DFT results

trigonal ZrHf3S7Se in P3m1, #156, Sn atom occupying a Hf lattice site (site 2 of 3), 1 in 12 by DD-r2SCANH -> calculated largest gap near EF 0.635 eV, calculated gap between the highest occupied and lowest unoccupied levels 0.635 eV
triclinic silica (SiO2) in P-1, #2 by HSE -> calculated largest gap near EF 7.787 eV, calculated gap between the highest occupied and lowest unoccupied levels 7.787 eV; vs observed: SiO2 (amorphous, fused silica): band gap = 8.9 eV